Computed values

Crystal & Space group & Functional & Remark & Highest zone-center phonon frequency [cm⁻¹] \\
\hline
TaW2Ag & Fm-3m & EAM (force field) & without LO-TO splitting & 184 \\
VPtAl & P6_3/mmc & MACE-MPA-0 (machine-learned potential) & without LO-TO splitting & 301 \\
OsRhPtNi & Pmmm & SevenNet-0 (machine-learned potential) & without LO-TO splitting & 188 \\
NbRu4Al & F-43m & HSE06 & without LO-TO splitting & 347 \\